Simulation summary

compound  space group  system  method  remark  result
Al2La  Fd-3m, No. 227  La–vacancy pair on the Al sublattice  r²SCAN  not checked against measurements  migration volume 12.8 Å³; Vineyard attempt frequency 1.8 THz; magnitude of the saddle's imaginary frequency 3.8 THz
Ca3Hg2  P4/mbm, No. 127  at the r2SCAN equilibrium geometry  LAK  -  mean Fermi velocity 5.53 ×10⁵ m/s
diamond cubic silicon  Fd-3m, No. 227  interstitial Si (Si(i)), ground-state structure at each charge state q  HSE  -  transition level above valence band (+2/0) 0.64 eV; pressure coefficient of the transition level's height above the valence band (+2/0) 0 meV/GPa; pressure coefficient of the transition level's depth below the conduction band (+2/0) -18 meV/GPa
gas-phase dissociative ionization e⁻ + ZnEt(NHMe) → Zn(NHMe) + C2H5⁺ + 2 e⁻  -  -  ωB97M-V//ωB97X-D3(BJ)  not checked against measurements  thermochemical threshold energy at 0 K 10.98 eV